DFT results

At the DFT (r2SCAN) level, a vanadium dopant on a Mo site (site 1 of 2) in Mo2ZnMgO8 (space group #3) (1 in 4) shows a calculated largest gap near E_F of 2.378 eV and a calculated gap between the highest occupied and lowest unoccupied levels of 0.000 eV.

At the HISS level, the (11-20) surface of TiMoC (space group R3m) (4.5 Å film) (remark: doubtful: it includes the strain energy of another functional's geometry) shows a surface energy per unit area of 3.38 J/m^2.

At the vdW-DF3-opt1 level, Cd substituting for Pd (site 2 of 3) in vysotskite (PdS) (space group P42/m) (1 in 16) (remark: doubtful: it includes the strain energy of another functional's geometry) shows an energy of substitution of 0.19 eV.

According to DFT (r2SCAN), a neutral vacancy on the Zr sublattice (VZr) (site 2 of 3) in NiTi4Zr3Si8 (space group #6) (32-atom cell, from the pure elements) has an E_form of 3.48 eV.

According to r²SCAN+D3(BJ)-ATM, a neutral Mg vacancy (site 1 of 2) in Mg3CdZn2O6 (space group C222) (48-atom cell) has a net μ_spin per cell of 2 μB and a max. atomic spin moment m_s of 0.414 μB.

According to DFT (r2SCAN), the (001) facet of calcium fluorotitanate (space group #225) (4.1 Å film) has an E_vac − E_CBM of 4.34 eV.

At the DFT (PBEsol) level, a Sn dopant on a Ga site (SnGa) (next to 8 Ga and 4 Mn) in Ga3Mn2 (space group #83) (1 in 18) (remark: doubtful) shows a net μ_spin per cell of 29.27 μB.

At the DFT (r2SCAN) level, the (010) facet of Ni3AsS (space group #26) (12.9 Å film) shows a nearest-neighbor distance averaged over all atoms of 2.200 Å, a vertical distance between the film's topmost and bottommost nuclei of 11.27 Å and a separation of the closest pair of atoms of 2.150 Å.